First-principles data

LaIn3Te4 [R-3m] by r2SCAN+rVV10 -> stiffness matrix element C11 53.9 GPa, stiffness matrix element C12 24.3 GPa, stiffness matrix element C13 30.2 GPa, stiffness matrix element C33 46.5 GPa, stiffness matrix element C44 18.1 GPa, stiffness matrix element C14 -5.7 GPa
BaSr4U3O14 [Cmce] by DFT (r2SCAN) -> stiffness matrix element C11 153 GPa, stiffness matrix element C12 75.4 GPa, stiffness matrix element C13 71.3 GPa, stiffness matrix element C22 173 GPa, stiffness matrix element C23 79.1 GPa, stiffness matrix element C33 140 GPa
Ba6PS2I3 [C2/m] by r2SCAN+rVV10 -> stiffness matrix element C44 27.5 GPa, stiffness matrix element C55 27.6 GPa, stiffness matrix element C66 19.7 GPa, stiffness matrix element C15 -13.1 GPa, stiffness matrix element C25 12.8 GPa, stiffness matrix element C35 -0.3 GPa
Ca3Cu4Zn2 [C2/m] by DFT (r2SCAN) -> stiffness matrix element C11 81.2 GPa, stiffness matrix element C12 34.4 GPa, stiffness matrix element C13 33.2 GPa, stiffness matrix element C22 108 GPa, stiffness matrix element C23 57.3 GPa, stiffness matrix element C33 93.7 GPa
UOsB4 [Cmmm] by DFT (r2SCAN) -> stiffness matrix element C11 559 GPa, stiffness matrix element C12 95.8 GPa, stiffness matrix element C13 113 GPa, stiffness matrix element C22 536 GPa, stiffness matrix element C23 149 GPa, stiffness matrix element C33 450 GPa
CsVP2S7 [C2] by DFT (r2SCAN) -> stiffness matrix element C11 73.9 GPa, stiffness matrix element C12 12.3 GPa, stiffness matrix element C13 7.1 GPa, stiffness matrix element C22 44.8 GPa, stiffness matrix element C23 3.7 GPa, stiffness matrix element C33 16.4 GPa
InGa3O6 [Cm] by DFT (r2SCAN) -> stiffness matrix element C44 30.1 GPa, stiffness matrix element C55 64.2 GPa, stiffness matrix element C66 80.7 GPa, stiffness matrix element C15 50.7 GPa, stiffness matrix element C25 39.3 GPa, stiffness matrix element C35 25.9 GPa
Sr4Bi2O [P21/m] by r2SCAN+rVV10 -> stiffness matrix element C11 52.0 GPa, stiffness matrix element C12 12.5 GPa, stiffness matrix element C13 19.3 GPa, stiffness matrix element C22 48.0 GPa, stiffness matrix element C23 14.5 GPa, stiffness matrix element C33 73.9 GPa
SrNi6Ge4 [P-6m2] by DFT (r2SCAN) -> stiffness matrix element C11 217 GPa, stiffness matrix element C12 113 GPa, stiffness matrix element C13 106 GPa, stiffness matrix element C33 213 GPa, stiffness matrix element C44 61.0 GPa
Cu2GaSe2S [Cc] by DFT (r2SCAN) -> stiffness matrix element C46 -9.7 GPa
Sr2ZnRhO6 [P21/c] by DFT (r2SCAN) -> stiffness matrix element C44 61.5 GPa, stiffness matrix element C55 69.9 GPa, stiffness matrix element C66 34.1 GPa, stiffness matrix element C15 -4.4 GPa, stiffness matrix element C25 -0.4 GPa, stiffness matrix element C35 2.3 GPa
Sc3Ni11Ge4 [P6_3/mmc] by DFT (r2SCAN) -> stiffness matrix element C11 251 GPa, stiffness matrix element C12 127 GPa, stiffness matrix element C13 109 GPa, stiffness matrix element C33 277 GPa, stiffness matrix element C44 62.8 GPa